Computed values

1. interstitial O in amorphous In-Ga-Zn oxide (In:Ga:Zn = 1:1:2), at a site where it rests at charge 0 as a peroxide ion, with O bonded to Zn at 1.97 Å, In at 2.17 Å, and O bonded to Zn at 2.06 Å, Zn at 2.06 Å, Zn at 2.41 Å: r²SCAN (remark: a learned potential made the glass; not checked against measurements, and a related check on crystals missed; a single hole may be bound too weakly; one site in one model) transition level below conduction band (0/-1) 0.38 eV, transition level below conduction band (-1/-2) 0.85 eV, transition level above valence band (0/-1) 1.05 eV, transition level above valence band (-1/-2) 0.57 eV
2. O interstitial in amorphous InGaZnO$_4$, site whose relaxed geometry at charge 0 is a peroxide anion, cation neighbors Ga at 1.95 and 2.16 Å for one O, Zn at 1.99 Å and Ga at 2.03 Å for its partner: HISS (remark: a learned potential made the glass; not checked against measurements, and a related check on crystals missed; one site in one model; includes a lasting rearrangement of the glass) transition level below conduction band (0/-2) 1.02 eV
3. F_O defect in a-Ga-Zn-O (Ga/Zn = 5/1), site: O, original bond lengths: O–Ga 1.90 and 1.92 Å, O–Zn 2.01 and 2.12 Å: DD-PBE0 (remark: a learned potential made the glass; not checked against measurements; one site in one model; one of its charges may have a lower form; includes a lasting rearrangement of the glass) transition level below conduction band (+1/-1) 0.10 eV
4. H at an interstitial site in amorphous In-Si-Zn oxide (In:Si:Zn = 3:1:2 at. ratio), realization no. 4 of the 145-atom cell: DD-PBE0 (remark: a learned potential made the glass; not checked against measurements) transition level below conduction band (+1/-1, between each charge's most stable site, counting only the hydride at -1) -0.26 eV, transition level below conduction band (+1/-1, between each charge's most stable site) -0.06 eV
5. interstitial O in amorphous In-Ga-Zn oxide (In:Ga:Zn = 1:3:6), at a site where it rests at charge 0 as a peroxide ion, with O bonded to Zn at 1.92 Å, Zn at 1.95 Å, Zn at 2.24 Å, and O bonded to Zn at 1.98 Å, Zn at 2.10 Å: HSE06 (remark: a learned potential made the glass; not checked against measurements, and a related check on crystals missed; a single hole may be bound too weakly; one site in one model; includes a lasting rearrangement of the glass) transition level below conduction band (0/-1) 1.51 eV, transition level below conduction band (-1/-2) 1.36 eV, transition level above valence band (0/-1) 1.36 eV, transition level above valence band (-1/-2) 1.51 eV
6. oxygen interstitial (O_i) in amorphous Ga-Zn oxide with Ga:Zn = 1:2, site that relaxes to a peroxide ion in charge state 0, with one O bonded to two Ga at 1.94 and 1.94 Å and the second O to two Zn at 2.05 and 2.06 Å: HISS (remark: a learned potential made the glass; not checked against measurements, and a related check on crystals missed; a single hole may be bound too weakly; one site in one model; a lower form exists; includes a lasting rearrangement of the glass) transition level below conduction band (-1/-2) 2.20 eV, transition level above valence band (-1/-2) 1.50 eV
7. interstitial O in amorphous In-Ga-Zn oxide (In:Ga:Zn = 3:1:1), at a site where it rests at charge 0 as a peroxide ion, with O bonded to Zn at 1.97 Å, Ga at 2.04 Å, and O bonded to In at 2.09 Å, In at 2.19 Å: HSE06 (remark: a learned potential made the glass; not checked against measurements, and a related check on crystals missed; the RPA puts such levels lower in energy; one site in one model; includes a lasting rearrangement of the glass) transition level below conduction band (0/-2) 0.46 eV
8. oxygen interstitial (O_i) in amorphous In-Ga oxide with In:Ga = 1:1, where the defect of charge 0 is a peroxide species, first O coordinated to Ga at 1.91 Å and In at 2.38 Å, second to In at 2.12 and 2.13 Å: HSE06 (remark: a learned potential made the glass; not checked against measurements, and a related check on crystals missed; a single hole may be bound too weakly; one site in one model) transition level below conduction band (0/-1) 0.31 eV, transition level below conduction band (-1/-2) 1.10 eV, transition level above valence band (0/-1) 2.24 eV, transition level above valence band (-1/-2) 1.46 eV
9. hydrogen interstitial (H_i) in amorphous In-Si oxide with In:Si = 14:1, realization no. 5 of the 152-atom cell: HSE06 (remark: a learned potential made the glass; not checked against measurements; the RPA puts such levels lower in energy) transition level below conduction band (+1/-1, between each charge's most stable site, counting only the hydride at -1) -1.48 eV, transition level below conduction band (+1/-1, between each charge's most stable site) -1.07 eV
10. interstitial H in amorphous In-Mg oxide (In:Mg = 5:1), mean over samples: DD-PBE0 (remark: a learned potential made the glass; not checked against measurements) transition level below conduction band (+1/-1, between each charge's most stable site, counting only the hydride at -1) -0.97 eV
11. oxygen vacancy in amorphous mixed In–Ga oxide, metal ratio In:Ga = 1:5, averaged across sites: HSE06 (relaxed in HSE06) (remark: a learned potential made the glass; not checked against measurements; the RPA puts such levels lower in energy) transition level below conduction band (+2/0) 0.15 eV
12. hydrogen interstitial (H_i) in amorphous In-Ti oxide with In:Ti = 5:1, realization no. 5 of the 155-atom cell: HSE06 (relaxed in HSE06) (remark: a learned potential made the glass; not checked against measurements; the RPA puts such levels lower in energy) transition level below conduction band (+1/-1, between each charge's most stable site, counting only the hydride at -1) -0.88 eV, transition level below conduction band (+1/-1, between each charge's most stable site) -0.53 eV
13. free-standing hexagonal BN monolayer with one N atom replaced by Mo: r2SCAN+rVV10 + spin-orbit coupling (remark: the conduction band edge is a weakly bound state; such values missed their lab check) transition level below conduction band (+1/0) 4.85 eV, transition level below conduction band (0/-1) 1.35 eV
14. single H at an O vacancy in amorphous In-Ga-Sn-Zn-O with atomic ratio In:Ga:Sn:Zn = 2:1:1:2, averaged across sites: HSE06 (remark: a learned potential made the glass; not checked against measurements; the RPA puts such levels lower in energy; some of its traps are shallow in r2SCAN, and may ionise in a larger cell; at some sites another trap is over 1 eV lower) transition level below conduction band (+1/-1) -0.81 eV, transition level below conduction band (+1/-1, after any downhill hop at each charge) -0.86 eV
15. interstitial O in amorphous Ga-Zn oxide (Ga:Zn = 1:1), at a site where it rests at charge 0 as a peroxide ion, with O bonded to Ga at 1.92 Å, Ga at 1.93 Å, and O bonded to Zn at 2.04 Å, Zn at 2.13 Å: HSE06 (remark: a learned potential made the glass; not checked against measurements, and a related check on crystals missed; the RPA puts such levels lower in energy; one site in one model; may include the glass's own relaxation; includes a lasting rearrangement of the glass) transition level below conduction band (0/-2) 1.52 eV
16. hydrogen interstitial (H_i) in amorphous Sn-Zn oxide with Sn:Zn = 1:2, realization no. 3 of the 154-atom cell: DD-PBE0 (remark: a learned potential made the glass; not checked against measurements) transition level below conduction band (+1/-1, between each charge's most stable site, counting only the hydride at -1) -0.41 eV, transition level below conduction band (+1/-1, between each charge's most stable site) 0.12 eV